Calculated properties

[r2SCAN] Ba2CuO2(BO3) (I-42m): site magnetic moment (max.) = 0.76 μB, energy of the lowest non-ferromagnetic order relative to the ferromagnetic state = 8 meV per magnetic atom
[r2SCAN] calcium yttrium phosphide Ca2YP (I4/mmm): site magnetic moment (max.) = 0.07 μB, magnetization = 0.00 T, absolute spin polarisation at the Fermi level = 0.00 %, energy of the lowest non-ferromagnetic order relative to the ferromagnetic state = -28 meV per magnetic atom
[r²SCAN+rVV10] Te2SO3 (P-6m2) (remark: the magnetic order is undecided): site magnetic moment (max.) = 0.07 μB, magnetization = 0.02 T, absolute spin polarisation at the Fermi level = 42 %, energy of the lowest non-ferromagnetic order relative to the ferromagnetic state = 3 meV per magnetic atom
[r²SCAN+rVV10] copper nickel sulfide Cu2Ni3S4 (P-43m): site magnetic moment (max.) = 0.65 μB, magnetization = 0.07 T, absolute spin polarisation at the Fermi level = 9 %, energy of the lowest non-ferromagnetic order relative to the ferromagnetic state = -6 meV per magnetic atom